DFT results

We ran LDA on the (110) surface plane of CoTi intermetallic (Pm-3m) (t_film = 6.2 Å) (remark: doubtful) and found that its work function is 4.34 eV. We ran RPBE on the (10-10) surface plane of AuCuSn2 intermetallic (P-3m1) (t_film = 7.3 Å) and found that its work function is 3.93 eV. We ran PBE+D4 on the (111) surface plane of L12 AuAg3 (Pm-3m) (t_film = 9.6 Å) and found that its work function is 4.63 eV. When the (11-20) surface plane of CrMnTe2 (chromium manganese telluride) (P-3m1) (t_film = 4.2 Å) is calculated with PBE, the work function is 4.43 eV.